formula, symmetry, system, method, remark, surface energy per unit area [J/m²]
AgBiS2, R-3m, "(11-20)-oriented surface, thickness t = 8.0 Å", DFT (PBE), doubtful: it includes the strain energy of another functional's geometry, 0.3
In2GaAs3, Imm2, "(100)-oriented surface, thickness t = 6.3 Å", SevenNet-l3i5 (machine-learned potential), -, 0.5
HfNbW2C3, R3m, "(11-20)-oriented surface, thickness t = 6.3 Å", r2SCAN meta-GGA, doubtful: it includes the strain energy of another functional's geometry, 3.0
ordered Zr0.5Ti0.5O2, I-4m2, "(100)-oriented surface, thickness t = 3.9 Å", DFT (PBE), -, 0.6
LiTaO3, Cmcm, "(100) surface, 9.9 Å film", DFT-LDA, doubtful: it includes the strain energy of another functional's geometry, 0.4
cubic ZrN, -, "(001)-oriented surface, thickness t = 6.8 Å", PET-OMAD-S (machine-learned potential), -, 1.4
SnO2, P3221, "(0001)-oriented surface, thickness t = 10.6 Å", DFT (PBE), -, 0.5
KLaPdO3, C2/m, "(100) surface, 19.6 Å film", MACE-MPA-0 (machine-learned potential), -, 0.5